Simulation summary

- Ba3IrO5 (space group Immm): r2SCAN meta-GGA maximum local magnetic moment 0.31 μ_B, magnetization 0.00 T, E(lowest non-FM order) − E(FM) -26 meV per magnetic atom
- RuCo (space group Pmma, No. 51): r2SCAN meta-GGA shear modulus μ 131 GPa, Young's modulus E 334 GPa
- AlNi3Mn4 (space group Imm2, No. 44), (114) surface plane: r2SCAN meta-GGA surface energy per unit area 1.77 J/m²
- VCdCaO3Te (space group P21/m, No. 11): r2SCAN meta-GGA mean atomic volume 20.3 Å³/atom
- SrO2 (space group P1, No. 1), (114) surface plane: r2SCAN meta-GGA (remark: may be polar) surface energy per unit area 0.48 J/m²
- MoRe7Fe4 (space group R3m): r2SCAN meta-GGA ΔE_f 0.17 eV/atom
- CaGeO3 (space group I41/a): TASK computed direct–fundamental bandgap difference (TASK) 0.07 eV
- Ti2Zn3N4 (space group Pmc21, No. 26): r2SCAN meta-GGA computed E_gap 0.00 eV
- GaNi2MnMg2 (space group C2, No. 5), (20-1) surface plane: r2SCAN meta-GGA surface energy per unit area 1.49 J/m²
- BePdMn (space group P4/mmm, No. 123): r2SCAN meta-GGA magnetic moment 0.00 Bohr magnetons per atom
- WSc2Te5 (space group P1, No. 1): r²SCAN+rVV10 magnetic moment 0.00 Bohr magnetons per atom
- Cu2Ti4Ba (space group P63/mmc, No. 194): r2SCAN meta-GGA ΔE_f 0.16 eV/atom
- CaMnO3 (space group Pnma), (121) surface: r2SCAN meta-GGA surface energy per unit area 1.33 J/m²
- SnCa3O4 (space group Pmc21, No. 26): r2SCAN meta-GGA ΔE_f -2.73 eV/atom
- Cs5Ge2TeS6 (space group P-1, No. 2): HSE06 hybrid DFT computed direct gap E_g^dir 2.14 eV, computed band gap with SOC 1.99 eV
- MnMo4W3 (space group Im-3m, No. 229): r2SCAN meta-GGA shear modulus μ 122 GPa, Young's modulus E 318 GPa
- Pd4H3 (space group Pm-3m): DFT-LDA mean atomic volume 9.1 Å³/atom
- Mg2Pd2H (space group Cmce): DFT (PBEsol) shear modulus μ 33 GPa, Young's modulus E 89 GPa
- Gd3O4 (space group Pnma, No. 62): r2SCAN meta-GGA maximum local magnetic moment 6.99 μ_B, magnetization 0.00 T, E(lowest non-FM order) − E(FM) -33 meV per magnetic atom
- Mo2SiO5 (space group I41/amd, No. 141): HSE06 hybrid DFT computed E_gap 2.37 eV
- PdTe4 (space group P21/m, No. 11): r²SCAN+rVV10 mean atomic volume 26.9 Å³/atom
- Al4LiBO8 (space group F-43m, No. 216): r2SCAN meta-GGA ΔE_f -2.86 eV/atom
- AlPd2Mn2Ge (space group P4/mmm, No. 123): r2SCAN meta-GGA mean atomic volume 14.7 Å³/atom
- InCoCuO4 (space group Amm2, No. 38): r²SCAN+U maximum local magnetic moment 2.52 μ_B